First-principles data

With r2SCAN+rVV10, we obtain for originally adsorbate-free NiSi(010) (space group setting Pnma, shortest cell edge b) after an uptake of 21.3 F atoms/nm² (cell area 1.13 nm²) (remark: a rebuilt layer, which a real surface needn't reach; the starting surface has a lower form) a work function of 5.68 eV and a change in work function from the unmodified surface of 0.90 eV. With rev-vdW-DF2, we obtain for an ordered monolayer of the phosphonic acid C12H24F3O3P (R-PO(OH)2 → RPO3H* + H*, R = 12,12,12-trifluorododecyl, H* on a surface anion) on bare AlN(10-10) (4.32 molecules per nm², 2 per cell) (remark: not checked against measurements; protons moved, so the layer isn't quite the equation's product; the molecules pull a cation off the surface, and may etch it) a reaction energy per molecule (from the uncoated surface and the gas, negative if favourable) of -6.51 eV and a reaction energy per area (from the uncoated surface and the gas, negative if favourable) of -28.1 eV/nm². With HSE06-D3(BJ)//r2SCAN+rVV10, we obtain for the etch step (*Si)(*SiH)2SiH + H2O2(g) → (*Si)(*SiH)2Si(OH) + H2O(g) (H2O2 replacing H) on H-terminated Si(110) (one H per surface Si atom) (in-plane cell area of 1.25 nm²) (remark: not checked against measurements) an adsorption energy before reaction (negative if bound) of -0.17 eV and a reaction energy (from the separated reactants to the separated products) of -4.22 eV. With binary-encounter-Bethe (BEB) theory on Hartree-Fock orbitals with an ωB97M-V threshold, we obtain for gaseous GaMe2(OiPr) (name: isopropoxodimethylgallium) (remark: this method missed its lab check) a peak total electron-impact ionization cross section of 18.2 Å². Calculations on the surface reaction C5H5* → cyclo[CCHCHCHCH]* + H* over Rh(100) with harmonic transition-state theory on optB88-vdW//rev-vdW-DF2 (remark: the same calculation in rev-vdW-DF2 missed its lab check on barriers) yield a log10 of the forward rate constant in s⁻¹ (200 °C) of -0.7, a log10 of the forward rate constant in s⁻¹ (300 °C) of 1.7, a log10 of the forward rate constant in s⁻¹ (400 °C) of 3.4 and a log10 of the backward rate constant in s⁻¹ (300 °C, per site at unit coverages) of 7.9. With PBE0-D3(BJ)/SMD//B3LYP-D4, we obtain for the aqueous cleavage of the Ge-O bond of Ge(OH)3-OGe(OH)3 (a cluster model of GeO2) by H3PO4 (4 further explicit waters, etchant at 1 mol/L, associative path) (remark: this method missed its lab check) a Gibbs energy barrier at 25 °C (largest rise from the reactants or any minimum reached first) of 29.8 kJ/mol and a log10 of the Eyring rate per bond in s⁻¹ (25 °C, 1 mol/L of etchant) of 7.6. Calculations on interstitial Ti in alpha-SnO (P4/nmm) with HSE06 (remark: an unsure finite-size correction; a lower state may be missing; less sure for a partly filled d or f shell; a charge may not be stable; this method missed its lab check) yield a transition level below conduction band (+2/+1) of 0.10 eV. Calculations on the reaction O-H* + O-AlBr2* → (O)2AlBr* + HBr (later ligand exchange; following O-H* + AlBr3 → O-AlBr2* + HBr; the grafted Al is bonded to one O and two OH of the surface) on α-Al₂O₃(0001), hydroxylated, 15.3 bridging OH groups/nm² (surface supercell of 1.37 nm²) with rev-vdW-DF2//r2SCAN+rVV10 (remark: not checked against measurements) yield a reaction energy (to the separated products) of 0.71 eV, a reaction energy (to the adsorbed products, before desorption) of 0.31 eV and a desorption energy of the gaseous product of 0.40 eV. With HSE06 on r2SCAN geometries, we obtain for the 48 In atoms in amorphous oxide of In and Zn in the atomic ratio 2:1 (quenched sample no. 6, free of defects) (remark: such values missed their lab check, which had only other elements; a learned potential made the glass) a mean size of the quadrupole coupling C_Q of ¹¹⁵In (over all) of 194 MHz, a mean size of the quadrupole coupling C_Q of ¹¹⁵In (over the 18 bonded to 5 O) of 180 MHz and a mean size of the quadrupole coupling C_Q of ¹¹⁵In (over the 28 bonded to 6 O) of 205 MHz. Calculations on the reaction Mo(NH3)(PF3)* → Mo(NH3)* + PF3* on Mo/N-terminated β-Mo2N(001) with rev-vdW-DF2 (remark: this method missed its lab check; only an estimate, as no saddle converged) yield an activation barrier from the adsorbed reactant of 0.00 eV. Calculations on Pd_C in cubic C (Fd-3m) (charge -1, spin 3/2, about Td symmetry, nucleus: C with 4 C at 1.54 to 1.56 Å, 2.96 Å from the atom with the most spin, mean of 12 alike) with HSE06 yield an isotropic ¹³C hyperfine coupling a of 4.35 MHz, an axial ¹³C hyperfine coupling b (A∥ = a + 2b) of -0.40 MHz, a net spin on the atom (in its Voronoi cell) of 0.017 electrons, a net s spin on the atom (in its PAW sphere) of 0.002 electrons and a net p spin on the atom (in its PAW sphere) of 0.010 electrons. Calculations on substoichiometric polar Pca2_1 HfO₂ with uncompensated oxygen vacancies occupying 3.12% of the O sublattice ((111) thin film, ε_biaxial = +2%, Hf₃₂O₆₂ supercell, coherent switching via Pbcm with oxygen passing through the cation layers) with r2SCAN (remark: not checked against measurements) yield a switching barrier of 184.8 meV per formula unit, an energy of the reversed state relative to the start, with the dopants left in place of 0.0 meV per formula unit and a spontaneous polarization (half the charge switched along c) of 71.9 μC/cm². With rev-vdW-DF2, we obtain for N₂H₄ adsorbed on the Ir(111) surface with 1.9 preadsorbed EtCp ligands per nm² (A = 1.61 nm²) (remark: this method missed its lab check on clean surfaces) an adsorption energy (negative if bound) of -1.31 eV. Calculations on a Si vacancy near the relaxed Si₀.₅Ge₀.₅(001)/SiO₂ interface (1.8 Å into the Si0.5Ge0.5 from interface 2, at a site bonded to 1 Ge + 1 O + 2 Si) with TASK (remark: one site in one model; the defect moves or rebonds away from this site; includes a wider rearrangement of the stack; not converged with the cell's size; the same calculation in HSE06 missed its lab check) yield an effective correlation energy U (charge +1) of 0.35 eV and an effective correlation energy U (charge 0) of 0.33 eV. Calculations on an O atom (of a hydroxyl; neighbours Ga at 1.88 Å (which has 4 O), Zn at 2.03 Å (4 O); H at 0.985 Å; 0.99 Å from the defect) at interstitial H (charge -1; as a hydroxyl; nearest metals Zn at 2.2 Å, Zn at 2.4 Å, Ga at 2.4 Å, Zn at 2.7 Å and Zn at 2.8 Å) in amorphous In-Ga-Zn oxide (In:Ga:Zn = 1:3:6) with r2SCAN ΔSCF (remark: a learned potential made the glass; metals trap two of the electrons, and in HSE06 such forms are almost never as stable as charge +1; includes a lasting rearrangement of the glass; without the cell's charged background, about 0.2 eV higher per unit of positive charge) yield a core-level O 1s binding-energy shift (relative to its element's mean in the defect-free film) of 1.69 eV. Calculations on a freestanding HfO₂ membrane with (100) faces and 6 cation layers, derived from the polar oIII polymorph (Pca2_1) (polar c axis, coverage of 2 NH₃ per 25 Å² on each face) with HSE06 on r2SCAN+rVV10 geometries (remark: not checked against measurements; it may have no barrier to the lower form; only metastable) yield a surface energy (mean of both faces, relative to the crystal and free NH3 at 0 K) of 0.60 J/m2.